Simulation summary

[HSE06] MgYAu₂ in #225, Au-site In, on 1 of 16 sublattice sites: mean density of states in a window of roughly ±0.4 eV centred on EF = 0.444 states/eV per atom
[SOGGA] Co5NiGa6 in Cmmm: mean density of states in a window of roughly ±0.4 eV centred on EF = 0.576 states/eV per atom, spin polarization near EF = 12.31 %, maximum local spin moment = 0.377 Bohr magnetons
[HSE06] ScAu5 in P-62m, Ga substituting for Au (next to 10 Au and 2 Sc), 1 in 30: mean density of states in a window of roughly ±0.4 eV centred on EF = 0.395 states/eV per atom
[optB88-vdW] Ba₃Zn₃Ga in #2: mean density of states in a window of roughly ±0.4 eV centred on EF = 0.835 states/eV per atom
[r²SCAN+rVV10] molybdenum diphosphide in #36, Mo-site Al, on 1 of 12 sublattice sites: mean density of states in a window of roughly ±0.4 eV centred on EF = 0.204 states/eV per atom
[GGA-PBEsol] YbNi₂Si₂ in #139 (remark: doubtful: the average over energy may be far from the value at the Fermi level itself, and can even change the other way): mean density of states in a window of roughly ±0.4 eV centred on EF = 2.488 states/eV per atom
[r²SCAN] Mg₄Pt₅Al in #123, Al-site Ga, on 1 of 4 sublattice sites: mean density of states in a window of roughly ±0.4 eV centred on EF = 0.232 states/eV per atom
[LDA] inverse Heusler Fe₂CoSi in #216, Co-site Rh, on 1 of 8 sublattice sites: mean density of states in a window of roughly ±0.4 eV centred on EF = 0.768 states/eV per atom, spin polarization near EF = -17.67 %, total spin moment per cell = 37.56 Bohr magnetons, maximum local spin moment = 2.522 Bohr magnetons